r²SCAN+rVV10 predicts that trigonal FeAlSb (space group P3m1, #156) has a theoretical density of 5.45 g cm⁻³, a decomposition energy ΔEd (compound minus competing phases) of 58 meV/atom, a cohesion energy of 3.95 eV atom⁻¹ and a N(EF) of 0.25 per eV per atom.
r²SCAN+rVV10 predicts that triclinic AuSnBO₄ (space group P1, #1) has a volume of 11.9 Å^3/atom.
r2SCAN meta-GGA gives Y2BeSi2 (space group Cmcm) (remark: the magnetic order is undecided) a net magnetization of 0.00 μB per atom.
r²SCAN+rVV10 gives trigonal BiCuInSe₄ (space group P3m1, #156) a theoretical density of 6.70 g cm⁻³, a decomposition energy ΔEd (compound minus competing phases) of 19 meV/atom, a cohesion energy of 3.32 eV atom⁻¹ and a N(EF) of 0.13 per eV per atom.
r²SCAN+U gives triclinic Ni₃MoO₆ (space group P1̄, #2) a largest local moment of 1.69 μB, a magnetization of 0.00 T and an energy gain of the FM state over the most stable alternative spin configuration of -73 meV per magnetic atom.
r2SCAN meta-GGA gives rhombohedral V₉Cr₃Cu₃Ga₄SiC₄ (space group R3, #146) a shear modulus of elasticity of 128 GPa and a Young's modulus E of 314 GPa.
r²SCAN+U predicts that Ni3GeO5 (space group C2/m) has a calculated bandgap of 3.21 eV.
a learned potential, Reuss's bound at 300 K, on a structure that the potential relaxed and DFT didn't gives ScNiCuGa (space group F-43m) a Reuss bulk modulus at room temperature from a machine-learning interatomic potential of 119.4 GPa.
r2SCAN meta-GGA gives cubic Cs₂ScInF₆ (space group Fm3̄m, #225) a volume of 20.2 Å^3/atom.
r²SCAN+U gives ScTiO3 (space group R-3) a formation energy per atom of -3.51 eV atom⁻¹.
r2SCAN meta-GGA predicts that tetragonal CoIrZn₂ (space group I4/mmm, #139) has a formation energy per atom of -0.14 eV atom⁻¹.
r2SCAN meta-GGA gives the (311) surface of FeNi2Pt2 (space group Cmmm) a surface energy of 2.04 J m⁻².
r2SCAN meta-GGA predicts that monoclinic TaNbO₄ (space group Pc, #7) has a theoretical density of 7.99 g cm⁻³, a decomposition energy ΔEd (compound minus competing phases) of 48 meV/atom and a cohesion energy of 7.12 eV atom⁻¹.
HSE06 hybrid DFT predicts that tetragonal CsFeO₂ (space group I4̄2d, #122) has a calculated smallest valence-to-conduction band separation at the same k-point of 4.87 eV, a theoretical density of 4.94 g cm⁻³ and a decomposition energy ΔEd (compound minus competing phases) of -116 meV/atom.
r²SCAN+rVV10 gives monoclinic AuAl₂TiS₅ (space group Pc, #7) a formation energy per atom of -1.16 eV atom⁻¹.
r²SCAN+rVV10 gives tetragonal NiCo₃S₄ (space group P4̄2m, #111) a theoretical density of 4.67 g cm⁻³, a cohesion energy of 4.39 eV atom⁻¹ and a N(EF) of 0.49 per eV per atom.
r2SCAN meta-GGA gives WCo4Pd5 (space group Cmmm) a formation energy per atom of 0.06 eV atom⁻¹.
r2SCAN meta-GGA gives triclinic MoCu₆ (space group P1̄, #2) a theoretical density of 9.33 g cm⁻³, a decomposition energy ΔEd (compound minus competing phases) of 49 meV/atom, a cohesion energy of 4.09 eV atom⁻¹ and a N(EF) of 0.34 per eV per atom.
r2SCAN meta-GGA predicts that trigonal Fe₂SnGe (space group P3̄m1, #164) (remark: the magnetic order is undecided) has a largest local moment of 2.67 μB, a magnetization of 0.50 T, an absolute value of the spin polarization at EF of 11 % and an energy gain of the FM state over the most stable alternative spin configuration of -2 meV per magnetic atom.
PBEsol+DMFT at 600 K with a fixed double counting, paramagnetic gives hexagonal ErCoGe (space group P6₃mc, #186) (remark: 4f levels left out; 4f moments left out) a DMFT gap in the paramagnetic phase of 0.0 eV, a mass enhancement m*/m from DFT+DMFT of 1.60, a γ per formula unit (DMFT) of 12.4 mJ/(mol K²), a largest DMFT instantaneous on-site magnetic moment (z component) of 1.53 μB and a largest long-lived local moment along one axis in paramagnetic DMFT of 0.60 μB.
HSE06 hybrid DFT predicts that triclinic TiMoO₄F₂ (space group P1, #1) has a calculated bandgap of 3.95 eV.
r2SCAN meta-GGA predicts that orthorhombic Cs₂InBi (space group Ibca, #73) has a net magnetization of 0.00 μB per atom.
r²SCAN+rVV10 gives cubic TlInSiF₆ (space group Fm3̄m, #225) a net magnetization of 0.00 μB per atom.
r²SCAN+U gives Ni2P2O7 (space group Fdd2) a theoretical density of 4.11 g cm⁻³ and a decomposition energy ΔEd (compound minus competing phases) of 26 meV/atom. When Ni2P2O7 (β, C2/m) is measured, the density is 4.1698 g/cm³ (single crystal, 853 K, X-ray density, high-temperature Weissenberg X-ray).
r²SCAN+rVV10 predicts that BiOS (space group Cmce) has a formation energy per atom of -0.89 eV atom⁻¹.
r²SCAN+rVV10 gives trigonal Th₁₄SbAs₆O₇N₇ (space group P3, #143) a shear modulus of elasticity of 74 GPa and a Young's modulus E of 187 GPa.
r2SCAN meta-GGA gives Heusler ScNi₂Sn (space group Fm3̄m, #225) a theoretical density of 7.77 g cm⁻³, a decomposition energy ΔEd (compound minus competing phases) of 2 meV/atom and a N(EF) of 0.57 per eV per atom.
r²SCAN+rVV10 gives trigonal Ge₃C₃Sb₂ (space group P3̄m1, #164) a theoretical density of 4.63 g cm⁻³, a decomposition energy ΔEd (compound minus competing phases) of 156 meV/atom, a cohesion energy of 4.96 eV atom⁻¹ and a N(EF) of 0.36 per eV per atom.
r2SCAN meta-GGA predicts that monoclinic Cu₂Ga₅O₂N (space group C2/m, #12) has a formation energy per atom of -0.75 eV atom⁻¹.
r²SCAN+U predicts that monoclinic AuV₃O₆ (space group P2₁/c, #14) (remark: the magnetic order is undecided) has a net magnetization of 0.32 μB per atom.
r2SCAN meta-GGA predicts that monoclinic Bi₃RhZrIr₃O₁₄ (space group C2/m, #12) has a theoretical density of 10.10 g cm⁻³, a decomposition energy ΔEd (compound minus competing phases) of 35 meV/atom, a cohesion energy of 5.01 eV atom⁻¹ and a N(EF) of 0.36 per eV per atom.
r²SCAN+U gives rhombohedral LiNiMnRuO₆ (space group R3, #146) a net magnetization of 0.40 μB per atom.